Task: estimate the PBEsol on HSE06 geometries result for the C_i–Mg_C pair in diamond (C) (charge -1, spin 1/2, about Cs symmetry, nucleus: C with 4 C at 1.49 to 1.56 Å, 2.25 Å from the atom with the most spin, mean of 2 alike).
Answer: isotropic ¹³C hyperfine coupling constant 30.4 MHz, anisotropic ¹³C HFC A_aniso (A∥ = A_iso + 2A_aniso) 3.62 MHz and Voronoi atomic spin population ρ 0.030 electrons